Calculated properties

Q: What does RPBE//rev-vdW-DF2 give for the surface reaction CH3CH2I_ads → CH2CH2I_ads + H_ads on Mo(110) with 10.7 × 10¹⁴ cm⁻² of preadsorbed O (1.12 nm² cell) (remark: the layer has a lower arrangement that the search missed; the barrier may be too high, as the path starts above the reactants' lowest state; the layer rearranges into a higher form than its reference, and a lower one may exist; the clean surface's value is doubtful; further bonds break past the saddle)?
A: The change in apparent activation energy relative to the clean surface, both measured from the gas phase is 1.68 eV.

Q: What does rev-vdW-DF2 give for SiH(CH3)3* → Si(CH3)3* + H* on Ir(111) precovered with 1.9 hfac nm⁻² (1.61 nm² cell, hfac: hexafluoroacetylacetonate) (remark: this method missed its lab check on clean surfaces' barriers; the clean surface's value is doubtful; the clean surface's cell may differ in width)?
A: The change in apparent activation energy relative to the clean surface, both measured from the gas phase is -0.30 eV.

Q: What does optB88-vdW//rev-vdW-DF2 give for the reaction CH3CH(CH3)OH* → CH3CH(CH3)O* + H* on Rh(111) precovered with 1.9 (MeCp) per nm² (1.57 nm² cell) (remark: the same calculation in rev-vdW-DF2 missed its lab check on clean surfaces' barriers; it binds differently on the clean surface; the clean surface's cell may differ in width)?
A: The change in apparent activation energy relative to the clean surface, both measured from the gas phase is -0.14 eV.